Relaxed structures from a DFT study of HCHO adsorbed on Ru(0001) precovered with 1.9 (MeCp) per nm²

They can include metastable forms and reference structures, such as a clean host or a free molecule. Learned potentials proposed many of the starting structures, and made any amorphous part.

A slab (C19H23ORu100), relaxed in rev-vdW-DF2 with the first 50 atoms held:
143
Lattice="13.5531 0 0 -6.7765 11.7373 0 0 0 22.5" pbc="T T F"
Ru 0 1.565 6
Ru 2.711 1.565 6
Ru 5.421 1.565 6
Ru 8.132 1.565 6
Ru 10.842 1.565 6
Ru -1.355 3.912 6
Ru 1.355 3.912 6
Ru 4.066 3.912 6
Ru 6.777 3.912 6
Ru 9.487 3.912 6
Ru -2.711 6.26 6
Ru 0 6.26 6
Ru 2.711 6.26 6
Ru 5.421 6.26 6
Ru 8.132 6.26 6
Ru -4.066 8.607 6
Ru -1.355 8.607 6
Ru 1.355 8.607 6
Ru 4.066 8.607 6
Ru 6.776 8.607 6
Ru -5.421 10.955 6
Ru -2.711 10.955 6
Ru 0 10.955 6
Ru 2.711 10.955 6
Ru 5.421 10.955 6
Ru 1.355 0.782 8.138
Ru 4.066 0.782 8.138
Ru 6.777 0.782 8.138
Ru 9.487 0.782 8.138
Ru 12.198 0.782 8.138
Ru 0 3.13 8.138
Ru 2.711 3.13 8.138
Ru 5.421 3.13 8.138
Ru 8.132 3.13 8.138
Ru 10.843 3.13 8.138
Ru -1.355 5.477 8.138
Ru 1.355 5.477 8.138
Ru 4.066 5.477 8.138
Ru 6.777 5.477 8.138
Ru 9.487 5.477 8.138
Ru -2.711 7.825 8.138
Ru 0 7.825 8.138
Ru 2.711 7.825 8.138
Ru 5.421 7.825 8.138
Ru 8.132 7.825 8.138
Ru -4.066 10.172 8.138
Ru -1.355 10.172 8.138
Ru 1.355 10.172 8.138
Ru 4.066 10.172 8.138
Ru 6.777 10.172 8.138
Ru 8.136 6.259 10.236
Ru -0.007 1.569 10.263
Ru 2.701 1.568 10.256
Ru 5.428 1.563 10.274
Ru 8.145 1.568 10.256
Ru 10.839 1.561 10.281
Ru -1.353 3.91 10.291
Ru 1.355 3.905 10.272
Ru 4.07 3.916 10.278
Ru 6.78 3.911 10.287
Ru 9.484 3.909 10.279
Ru -2.708 6.261 10.276
Ru 0.006 6.259 10.265
Ru 2.705 6.265 10.261
Ru 5.425 6.267 10.267
Ru -4.074 8.611 10.283
Ru -1.347 8.604 10.258
Ru 1.35 8.603 10.273
Ru 4.064 8.605 10.278
Ru 6.766 8.607 10.273
Ru -5.43 10.962 10.287
Ru -2.72 10.961 10.268
Ru -0.006 10.957 10.273
Ru 2.707 10.961 10.287
Ru 5.419 10.958 10.262
Ru 4.048 0.776 12.347
Ru 12.178 0.77 12.332
Ru -0.04 3.13 12.33
Ru 5.412 3.148 12.324
Ru 10.867 3.149 12.335
Ru -1.342 5.443 12.323
Ru 9.507 5.435 12.321
Ru 1.373 5.488 12.321
Ru 4.042 5.511 12.317
Ru -2.705 7.807 12.34
Ru 2.702 7.823 12.322
Ru -4.098 10.177 12.312
Ru 1.384 10.15 12.311
Ru 4.048 10.185 12.324
Ru 6.755 10.202 12.322
Ru 1.352 0.786 12.44
Ru 6.77 0.771 12.381
Ru 9.535 0.764 12.387
Ru 8.151 3.142 12.376
Ru 2.705 3.164 12.362
Ru 6.773 5.467 12.371
Ru 0.013 7.808 12.449
Ru 8.108 7.828 12.359
Ru -1.338 10.152 12.359
Ru 5.394 7.849 12.457
C 8.137 1.581 14.054
H 8.209 2.698 14.348
O 6.996 0.977 14.413
H 9.093 1.083 14.431
C 3.812 2.262 14.397
C 7.71 6.361 14.417
C -2.376 9.221 14.416
C 2.152 0.606 14.537
C 3.615 0.825 14.465
C 1.508 1.892 14.518
C 2.533 2.955 14.502
C 6.373 5.8 14.478
C 5.44 6.946 14.539
C -0.92 7.39 14.532
C -2.342 7.767 14.462
C 7.632 7.818 14.471
C -1.024 9.739 14.485
C 6.194 8.169 14.569
C -0.111 8.576 14.587
H 4.763 2.726 14.696
H 8.596 5.799 14.73
H -3.259 9.799 14.705
H 0.505 2.071 14.913
H -0.593 6.428 14.933
H 6.246 10.317 14.933
H -0.758 10.696 14.939
H 4.332 0.192 14.989
H 6.167 4.855 14.985
H 4.443 6.867 14.978
H -3.11 7.18 14.968
H 8.375 8.398 15.027
H -5.069 11.469 15.016
H 1.438 4.738 15.063
H 1.772 9.552 15.054
H 3.206 4.896 15.17
H 1.799 7.781 15.232
H 4.669 9.562 15.229
C 2.367 4.203 15.33
C 5.754 9.402 15.313
C 1.175 8.678 15.365
H 2.323 3.952 16.407
H 0.948 8.792 16.442
H 6.015 9.301 16.384

A slab (C19H23ORu100), relaxed in rev-vdW-DF2 with the first 50 atoms held:
143
Lattice="13.5531 0 0 -6.7765 11.7373 0 0 0 22.5" pbc="T T F"
Ru 0 1.565 6
Ru 2.711 1.565 6
Ru 5.421 1.565 6
Ru 8.132 1.565 6
Ru 10.842 1.565 6
Ru -1.355 3.912 6
Ru 1.355 3.912 6
Ru 4.066 3.912 6
Ru 6.777 3.912 6
Ru 9.487 3.912 6
Ru -2.711 6.26 6
Ru 0 6.26 6
Ru 2.711 6.26 6
Ru 5.421 6.26 6
Ru 8.132 6.26 6
Ru -4.066 8.607 6
Ru -1.355 8.607 6
Ru 1.355 8.607 6
Ru 4.066 8.607 6
Ru 6.776 8.607 6
Ru -5.421 10.955 6
Ru -2.711 10.955 6
Ru 0 10.955 6
Ru 2.711 10.955 6
Ru 5.421 10.955 6
Ru 1.355 0.782 8.138
Ru 4.066 0.782 8.138
Ru 6.777 0.782 8.138
Ru 9.487 0.782 8.138
Ru 12.198 0.782 8.138
Ru 0 3.13 8.138
Ru 2.711 3.13 8.138
Ru 5.421 3.13 8.138
Ru 8.132 3.13 8.138
Ru 10.843 3.13 8.138
Ru -1.355 5.477 8.138
Ru 1.355 5.477 8.138
Ru 4.066 5.477 8.138
Ru 6.777 5.477 8.138
Ru 9.487 5.477 8.138
Ru -2.711 7.825 8.138
Ru 0 7.825 8.138
Ru 2.711 7.825 8.138
Ru 5.421 7.825 8.138
Ru 8.132 7.825 8.138
Ru -4.066 10.172 8.138
Ru -1.355 10.172 8.138
Ru 1.355 10.172 8.138
Ru 4.066 10.172 8.138
Ru 6.777 10.172 8.138
Ru 10.846 1.566 10.239
Ru 0.003 1.569 10.278
Ru 2.713 1.565 10.267
Ru 5.415 1.571 10.26
Ru 8.132 1.571 10.266
Ru -1.361 3.917 10.282
Ru 1.361 3.912 10.262
Ru 4.06 3.902 10.273
Ru 6.775 3.909 10.282
Ru 9.475 3.913 10.271
Ru -2.719 6.267 10.286
Ru -0.008 6.268 10.271
Ru 2.704 6.258 10.276
Ru 5.419 6.262 10.277
Ru 8.128 6.263 10.263
Ru -4.068 8.613 10.263
Ru -1.365 8.612 10.258
Ru 1.355 8.603 10.27
Ru 4.081 8.603 10.267
Ru 6.778 8.606 10.259
Ru -2.712 10.947 10.275
Ru 5.415 10.948 10.281
Ru -5.417 10.958 10.293
Ru 0 10.961 10.274
Ru 2.72 10.959 10.292
Ru 1.361 0.747 12.328
Ru 12.21 0.739 12.325
Ru 4.077 0.792 12.322
Ru 6.743 0.82 12.316
Ru 0.001 3.116 12.345
Ru 5.41 3.129 12.325
Ru -1.388 5.481 12.313
Ru 4.093 5.459 12.309
Ru 6.761 5.492 12.329
Ru 9.465 5.508 12.322
Ru 8.112 7.811 12.33
Ru 2.731 7.858 12.349
Ru -4.114 10.173 12.331
Ru 1.336 10.194 12.307
Ru 6.794 10.188 12.33
Ru 9.48 0.777 12.367
Ru 10.82 3.134 12.354
Ru 1.384 5.476 12.373
Ru -2.715 7.828 12.438
Ru -0.014 7.816 12.357
Ru 5.468 7.8 12.407
Ru 4.045 10.123 12.373
Ru -1.364 10.206 12.37
Ru 2.724 3.119 12.455
Ru 8.109 3.143 12.456
O 3.461 8.923 14.068
C 4.656 8.208 14.345
C 10.422 1.61 14.412
C 0.336 4.524 14.419
C -0.279 9.315 14.409
C 9.08 1.066 14.478
C 8.16 2.223 14.545
C 1.786 2.688 14.533
C 0.366 3.071 14.465
C 10.361 3.07 14.469
C 1.693 5.039 14.492
C -1.92 7.638 14.539
C -0.46 7.873 14.471
C -2.578 8.917 14.521
C -1.565 9.991 14.51
C 8.929 3.436 14.574
C 2.603 3.869 14.59
H 11.302 1.035 14.721
H -0.543 5.105 14.716
H 0.662 9.794 14.714
H 2.108 1.723 14.93
H 9.003 5.585 14.922
H 4.43 7.279 14.898
H 5.367 8.837 14.909
H -3.584 9.083 14.914
H 8.866 0.113 14.966
H 7.162 2.157 14.982
H -0.404 2.486 14.972
H 11.111 3.64 15.027
H 1.941 5.975 14.999
H -2.356 6.756 15.011
H 0.253 7.247 15.011
H 4.092 0.025 15.059
H 4.514 4.799 15.056
H 5.857 0.204 15.179
H 7.421 4.847 15.234
H 4.484 3.034 15.259
C 8.505 4.677 15.312
C -1.752 11.238 15.334
C 3.886 3.951 15.377
H 8.774 4.582 16.382
H -1.801 10.989 16.411
H 3.657 4.084 16.451

A slab (C19H23ORu100), relaxed in rev-vdW-DF2 with the first 50 atoms held:
143
Lattice="13.5531 0 0 -6.7765 11.7373 0 0 0 22.5" pbc="T T F"
Ru 0 1.565 6
Ru 2.711 1.565 6
Ru 5.421 1.565 6
Ru 8.132 1.565 6
Ru 10.842 1.565 6
Ru -1.355 3.912 6
Ru 1.355 3.912 6
Ru 4.066 3.912 6
Ru 6.777 3.912 6
Ru 9.487 3.912 6
Ru -2.711 6.26 6
Ru 0 6.26 6
Ru 2.711 6.26 6
Ru 5.421 6.26 6
Ru 8.132 6.26 6
Ru -4.066 8.607 6
Ru -1.355 8.607 6
Ru 1.355 8.607 6
Ru 4.066 8.607 6
Ru 6.776 8.607 6
Ru -5.421 10.955 6
Ru -2.711 10.955 6
Ru 0 10.955 6
Ru 2.711 10.955 6
Ru 5.421 10.955 6
Ru 1.355 0.782 8.138
Ru 4.066 0.782 8.138
Ru 6.777 0.782 8.138
Ru 9.487 0.782 8.138
Ru 12.198 0.782 8.138
Ru 0 3.13 8.138
Ru 2.711 3.13 8.138
Ru 5.421 3.13 8.138
Ru 8.132 3.13 8.138
Ru 10.843 3.13 8.138
Ru -1.355 5.477 8.138
Ru 1.355 5.477 8.138
Ru 4.066 5.477 8.138
Ru 6.777 5.477 8.138
Ru 9.487 5.477 8.138
Ru -2.711 7.825 8.138
Ru 0 7.825 8.138
Ru 2.711 7.825 8.138
Ru 5.421 7.825 8.138
Ru 8.132 7.825 8.138
Ru -4.066 10.172 8.138
Ru -1.355 10.172 8.138
Ru 1.355 10.172 8.138
Ru 4.066 10.172 8.138
Ru 6.777 10.172 8.138
Ru 5.419 10.959 10.248
Ru -0.004 1.573 10.267
Ru 2.721 1.559 10.255
Ru 5.415 1.555 10.274
Ru 8.131 1.563 10.287
Ru 10.834 1.561 10.265
Ru -1.36 3.918 10.288
Ru 1.348 3.919 10.281
Ru 4.063 3.908 10.277
Ru 6.779 3.916 10.288
Ru 9.479 3.909 10.266
Ru -2.708 6.255 10.255
Ru 0 6.261 10.273
Ru 2.705 6.266 10.253
Ru 5.419 6.258 10.279
Ru 8.135 6.262 10.268
Ru -4.064 8.597 10.278
Ru -1.362 8.606 10.28
Ru 1.355 8.611 10.261
Ru 4.065 8.608 10.264
Ru 6.777 8.602 10.28
Ru -5.42 10.952 10.276
Ru -2.71 10.951 10.267
Ru -0.005 10.961 10.276
Ru 2.713 10.962 10.261
Ru 1.351 0.763 12.341
Ru 6.761 0.779 12.331
Ru 12.176 0.793 12.349
Ru 2.733 3.091 12.339
Ru 5.463 3.134 12.32
Ru 8.102 3.13 12.324
Ru -0.044 3.159 12.334
Ru 10.855 3.153 12.321
Ru -1.308 5.463 12.335
Ru 6.743 5.457 12.328
Ru -0.007 7.845 12.317
Ru 2.704 7.835 12.348
Ru 5.43 7.82 12.309
Ru -4.064 10.154 12.311
Ru -1.31 10.174 12.322
Ru 1.334 10.167 12.32
Ru 6.767 10.164 12.307
Ru 9.459 0.8 12.443
Ru 1.38 5.476 12.386
Ru 4.033 5.464 12.368
Ru 9.475 5.475 12.372
Ru -2.687 7.829 12.396
Ru 4.059 10.149 12.408
Ru 4.074 0.759 12.462
Ru 8.091 7.838 12.461
O 2.717 5.667 14.075
C 2.721 7.054 14.325
C 1.604 2.095 14.404
C 3.166 0.351 14.542
C 1.721 0.649 14.466
C 11.733 0.598 14.457
C 10.344 1.1 14.55
C 2.926 2.69 14.468
C 9.301 5.996 14.479
C -2.973 6.707 14.458
C -3.214 8.132 14.491
C -4.683 8.318 14.526
C 3.481 10.473 14.507
C 4.866 10.867 14.457
C 2.677 11.713 14.544
C 3.902 1.585 14.59
C 8.237 7.024 14.564
H 0.697 2.645 14.684
H 10.642 3.241 14.79
H -2.039 6.249 14.793
H 5.681 10.227 14.809
H 3.093 3.668 14.928
H 6.461 5.822 14.949
H 3.642 7.347 14.867
H 1.816 7.356 14.884
H 0.977 0.018 14.956
H 8.454 0.009 14.98
H 12.516 1.1 15.036
H 5.739 2.658 15.026
H 9.194 5.063 15.04
H -2.52 8.83 14.963
H -5.146 9.203 14.971
H 3.134 9.546 14.961
H -3.226 11.162 14.975
H 8.983 2.675 15.148
C 10.048 2.409 15.224
H 6.237 7.566 15.206
H 5.842 0.897 15.266
C 6.959 6.741 15.309
C 5.179 1.769 15.366
H 10.325 2.348 16.295
H 4.941 1.912 16.437
H 7.179 6.599 16.385

A slab (C19H23ORu100), relaxed in rev-vdW-DF2 with the first 50 atoms held:
143
Lattice="13.5531 0 0 -6.7765 11.7373 0 0 0 22.5" pbc="T T F"
Ru 0 1.565 6
Ru 2.711 1.565 6
Ru 5.421 1.565 6
Ru 8.132 1.565 6
Ru 10.842 1.565 6
Ru -1.355 3.912 6
Ru 1.355 3.912 6
Ru 4.066 3.912 6
Ru 6.777 3.912 6
Ru 9.487 3.912 6
Ru -2.711 6.26 6
Ru 0 6.26 6
Ru 2.711 6.26 6
Ru 5.421 6.26 6
Ru 8.132 6.26 6
Ru -4.066 8.607 6
Ru -1.355 8.607 6
Ru 1.355 8.607 6
Ru 4.066 8.607 6
Ru 6.776 8.607 6
Ru -5.421 10.955 6
Ru -2.711 10.955 6
Ru 0 10.955 6
Ru 2.711 10.955 6
Ru 5.421 10.955 6
Ru 1.355 0.782 8.138
Ru 4.066 0.782 8.138
Ru 6.777 0.782 8.138
Ru 9.487 0.782 8.138
Ru 12.198 0.782 8.138
Ru 0 3.13 8.138
Ru 2.711 3.13 8.138
Ru 5.421 3.13 8.138
Ru 8.132 3.13 8.138
Ru 10.843 3.13 8.138
Ru -1.355 5.477 8.138
Ru 1.355 5.477 8.138
Ru 4.066 5.477 8.138
Ru 6.777 5.477 8.138
Ru 9.487 5.477 8.138
Ru -2.711 7.825 8.138
Ru 0 7.825 8.138
Ru 2.711 7.825 8.138
Ru 5.421 7.825 8.138
Ru 8.132 7.825 8.138
Ru -4.066 10.172 8.138
Ru -1.355 10.172 8.138
Ru 1.355 10.172 8.138
Ru 4.066 10.172 8.138
Ru 6.777 10.172 8.138
Ru 0.002 1.558 10.272
Ru 2.709 1.567 10.253
Ru 5.425 1.573 10.274
Ru 8.135 1.563 10.267
Ru 10.836 1.56 10.269
Ru -1.344 3.916 10.261
Ru 1.349 3.908 10.267
Ru 4.057 3.913 10.265
Ru 6.771 3.909 10.263
Ru 9.487 3.914 10.273
Ru -2.709 6.263 10.277
Ru -0.003 6.259 10.266
Ru 2.706 6.259 10.292
Ru 5.417 6.265 10.264
Ru 8.128 6.261 10.278
Ru -4.068 8.615 10.266
Ru -1.353 8.608 10.258
Ru 1.358 8.612 10.289
Ru 4.066 8.61 10.287
Ru 6.78 8.607 10.26
Ru -5.413 10.948 10.271
Ru 2.71 10.943 10.254
Ru 5.421 10.947 10.294
Ru -2.708 10.959 10.268
Ru 0.008 10.955 10.296
Ru 1.386 0.776 12.319
Ru 4.056 0.8 12.318
Ru 6.752 0.772 12.314
Ru 12.248 0.762 12.327
Ru 2.697 3.103 12.318
Ru 10.847 3.126 12.319
Ru 1.373 5.499 12.32
Ru 4.027 5.486 12.334
Ru 6.758 5.486 12.337
Ru 9.486 5.481 12.303
Ru -2.691 7.833 12.336
Ru 0.03 7.833 12.327
Ru 2.714 7.785 12.338
Ru 5.402 7.844 12.329
Ru -1.326 10.201 12.332
Ru 6.75 10.178 12.319
Ru 9.488 0.786 12.374
Ru 0.029 3.113 12.404
Ru 5.388 3.12 12.403
Ru 8.101 3.145 12.407
Ru -1.336 5.452 12.425
Ru 8.145 7.846 12.423
Ru 1.322 10.135 12.392
Ru 4.106 10.134 12.39
Ru -4.061 10.2 12.413
C 2.729 10.909 14.049
O 9.525 0.466 14.398
C -1.101 2.604 14.437
C 11.148 3.262 14.437
C 6.743 5.097 14.45
C -3.03 8.018 14.45
H 1.806 10.326 14.402
H 3.65 10.306 14.385
C 7.304 2.797 14.523
C 7.848 4.124 14.491
C 5.513 4.305 14.458
C -2.13 4.705 14.494
C -0.709 4.911 14.54
C 9.13 7.539 14.495
C 8.248 8.67 14.539
C -3.109 9.478 14.464
C 5.826 2.898 14.555
C -0.043 3.586 14.553
C -4.485 9.906 14.564
H 12.574 1.562 14.758
H 4.554 4.72 14.788
H -2.272 10.104 14.792
H 7.84 1.931 14.921
H 10.298 2.791 14.935
H 8.83 4.366 14.892
H -2.842 5.428 14.887
H 8.857 6.564 14.895
H -0.24 5.786 14.995
H 6.784 6.047 14.99
H -2.226 7.508 14.986
H 7.25 8.643 14.982
H 5.207 0.887 15.069
H 1.994 4.069 15.108
H -5.921 11.439 15.094
H 2.56 0.198 15.249
H 3.929 2.119 15.229
H 1.583 2.34 15.238
C 5.003 1.931 15.363
C 1.196 3.358 15.379
C -4.913 11.096 15.381
H 5.242 2.035 16.438
H 0.967 3.495 16.454
H -4.936 10.83 16.456
